## oxygen interstitial close to the amorphous Al2O3/amorphous InGa3Zn2O8 interface, 2.2 Å into the amorphous InGa3Zn2O8 layer from interface #1, charge-+2 geometry bonded to 1 Al + 1 In + 1 Zn, charge--2 geometry bonded to 2 Al + 1 Ga + 1 Zn
TASK results
remark: one site in one model; one charge is only metastable; the glass itself may hold the carrier; the defect moves or rebonds away from this site; not converged with the cell's size; its depth differs with its charge; the same calculation in HSE06 missed its lab check
Et − Ev (-1/-2), a-InGa3Zn2O8: -0.10 eV

## C_O point defect close to the interface of amorphous HfO2 on amorphous InGa3Zn2O8, 1.9 angstroms inside the InGa3Zn2O8 (amorphous) from interface 1
r2SCAN results
remark: one site in one model; one charge is only metastable; the glass itself may hold the carrier; includes a wider rearrangement of the stack; the same calculation in HSE06 missed its lab check
Et − Ev (+4/+2), a-InGa3Zn2O8: 2.34 eV
Et − Ev (+2/-2), a-InGa3Zn2O8: 2.70 eV
Et − Ev (-1/-2), a-InGa3Zn2O8: 2.02 eV